Simulation summary

With r2SCAN, we obtain for a Ti_Ta center in TaWSi4 [Cmmm] (on 1 of 6 sublattice sites) (remark: doubtful: it includes the strain energy of another functional's geometry) a ΔE_sub of -0.1 eV.